Computed values

Calculations on a neutral In(Al) center in Sc3InAl2N6 (P-3m1) (48-atom host supercell) with DFT-HSE06 yield a theoretical largest gap near EF of 2.410 eV and a theoretical energy gap between occupied and unoccupied states of 2.410 eV.
Calculations on an As(O) center (1-fold site) in a sheet of ZrW2O8 (on 1 of 24 sublattice sites) with DFT-HSE06 yield a theoretical largest gap near EF of 1.335 eV, a theoretical energy gap between occupied and unoccupied states of 1.335 eV, a total spin moment per cell of 1 μB and a maximum local spin moment of 0.397 μB.
Calculations on an O(Cl) center in Rb2LiLuCl6 (Fm-3m) (on 1 of 24 sublattice sites) with DFT-HSE06 yield a theoretical largest gap near EF of 3.747 eV, a theoretical energy gap between occupied and unoccupied states of 2.963 eV, a total spin moment per cell of 1 μB and a maximum local spin moment of 0.731 μB.
Calculations on a freestanding sheet of SiAs with HISS+SOC yield a theoretical largest gap near EF of 2.726 eV and a theoretical energy gap between occupied and unoccupied states of 2.726 eV.
Calculations on Zn2SnSe4 (I-42m) with DD-PBE0 yield a theoretical largest gap near EF of 2.032 eV and a theoretical energy gap between occupied and unoccupied states of 2.032 eV.
With DFT-HSE06, we obtain for a Mn(Fe) center in MgFe2O4 (P2/m) (on 1 of 8 sublattice sites) a theoretical largest gap near EF of 2.207 eV, a theoretical energy gap between occupied and unoccupied states of 2.207 eV, a total spin moment per cell of 1 μB and a maximum local spin moment of 3.988 μB.
With DFT-r2SCAN, we obtain for Cu2HgSiSe4 (Pmn21) a theoretical largest gap near EF of 0.303 eV and a theoretical energy gap between occupied and unoccupied states of 0.303 eV.
Calculations on a neutral O interstitial in KAgSiF6 (P312) (27-atom cell) with TPSSh yield a theoretical largest gap near EF of 2.993 eV, a theoretical energy gap between occupied and unoccupied states of 0.000 eV, a total spin moment per cell of 2 μB and a maximum local spin moment of 0.946 μB.